Calculated properties

## (001)-oriented MoTi2 surface [I4/mmm]
RPBE results
RPBE adsorption energy of H: -0.66 eV
RPBE adsorption energy of S: -3.46 eV
difference in energy of adsorption (H minus S) at the GGA-RPBE level: 2.80 eV

## FeIn8V7O32 [Fmm2]
r2SCAN meta-GGA results
remark: the magnetic order is undecided
total magnetic moment per atom: 0.06 μB per atom

## NbTi35 [P-6m2]
r2SCAN meta-GGA results
total magnetic moment per atom: 0.00 μB per atom

## BiInS [C2/m]
the study of doping limits (r2SCAN+rVV10, against HSE06's band edges) results
CBM energy minus n-type Fermi-level pinning energy: -0.33 eV
p-type pinning level E_pin − E_VBM: -0.17 eV
max(n-type doping limit below CBM, p-type doping limit above VBM): -0.17 eV

## Li3Ga(BO3)2 [P-1]
HSE06 hybrid DFT results
theoretical VBM–CBM gap: 6.20 eV

## Gd4SiTe3 [I4/mmm]
r2SCAN meta-GGA results
atomic volume: 29.2 A^3/atom

## In6Se7 [P2_1/m]
r2SCAN+rVV10 results
mass density: 6.16 g/cm³
signed distance to the hull of all other phases (positive above): 16 meV/atom
cohesive energy Ec: 3.32 eV atom⁻¹

## Se2W5 [I4/mmm]
r2SCAN+rVV10 results
atomic volume: 17.4 A^3/atom

## Ru5Ir3 [Pmm2]
r2SCAN meta-GGA results
elongation of the Wulff shape: 1.06
flatness of the crystal's equilibrium form: 1.008
percentage area of the main crystallographic form in the equilibrium habit: 36 %
surface energy weighted by Wulff facet area fractions: 2.97 J m-2
E_form (5 nm NP): 0.300 eV atom⁻¹
Wulff shape sphericity Ψ: 0.94

## Ba2MnTe3 [Pnma]
r2SCAN+rVV10 results
enthalpy of formation: -1.62 eV atom⁻¹

## Mg2VO4Br [Pbcm]
r2SCAN meta-GGA results
total magnetic moment per atom: 0.00 μB per atom

## (101)-oriented AlGe3Sr2 surface [Pnma]
r2SCAN meta-GGA results
γ_surf: 0.66 J m-2

## Al8BiAs7 [F-43m], (331) surface
r2SCAN+rVV10 results
remark: may be polar
γ_surf: 1.08 J m-2

## Hg2In2Te [R-3m]
r2SCAN+rVV10 results
mass density: 8.92 g/cm³
signed distance to the hull of all other phases (positive above): 18 meV/atom
cohesive energy Ec: 2.01 eV atom⁻¹
DOS at the Fermi level: 0.29 per eV per atom

## Cu2GeSe4Sr [Ama2]
r2SCAN+rVV10 results
bulk modulus B0: 50 GPa

## AgKS3Zr [Cmcm]
r2SCAN meta-GGA results
bulk modulus B0: 39 GPa

## BeGe2N4Zn [I-4]
r2SCAN meta-GGA results
mass density: 5.59 g/cm³
signed distance to the hull of all other phases (positive above): 38 meV/atom
cohesive energy Ec: 4.54 eV atom⁻¹

## GdZnGa [P63/mmc]
r2SCAN meta-GGA results
enthalpy of formation: -0.61 eV atom⁻¹

## (001)-oriented Co5Ga6 surface [Immm]
RPBE results
RPBE adsorption energy of H: -0.18 eV
RPBE adsorption energy of OH: 0.30 eV
RPBE-calculated ΔE_ads(H) − ΔE_ads(OH): -0.49 eV

## Na3SnTaSi3O12 [Cc]
HSE06 hybrid DFT results
theoretical VBM–CBM gap: 5.69 eV

## chalcopyrite MgP2Si [I-42d]
the study of doping limits (r2SCAN, against HSE06's band edges) results
CBM energy minus n-type Fermi-level pinning energy: -0.44 eV
p-type pinning level E_pin − E_VBM: 0.29 eV
lesser of the p-type doping limit above EV and the n-type doping limit below EC: -0.44 eV

## O8V3Zn2 [P31c]
r2SCAN+U results
mass density: 4.98 g/cm³
signed distance to the hull of all other phases (positive above): 28 meV/atom

## SrSnTeO6 [P312]
HSE06 hybrid DFT results
theoretical lowest direct bandgap: 4.82 eV
theoretical Eg (with SOC): 4.69 eV
mass density: 5.44 g/cm³
signed distance to the hull of all other phases (positive above): -35 meV/atom

## (001)-oriented Cu2GeHgSSe3 surface [Cm]
r2SCAN meta-GGA results
remark: on the first side of (001), C next to Cu, H to Cu and Se
dissociation barrier of adsorbed CH4 (r2SCAN): 2.13 eV
r2SCAN E_act for surface dissociation of CH4 (gas-phase initial state): 2.059 eV
energy of dissociatively adsorbed CH4 with adjacent fragments, using the r²SCAN functional: 2.02 eV
energy of the CH4 dissociation transition state with the r2SCAN functional: 2.06 eV